With GGA-PBE, we obtain for m-HfO2 (+3% (100) biaxial strain, out-of-plane dimension fixed) a computed band gap of 4.03 eV. Experimentally, unstrained HfO2 (monoclinic, P21/c) has a band gap of 6.0 eV (approximate).

With GGA-PBE, we obtain for ordered Nb0.5Ta0.5P in P-6m2 (uniaxial strain ε = -1% along [1-100]) a density of states within about 0.2 eV of the Fermi level of 0.171 states/eV per atom, a mean Fermi velocity of 3.650 10⁵ m/s, an energy relative to the unstrained cell of 1.069 meV/atom and a uniaxial stress, positive in tension of -2.154 GPa.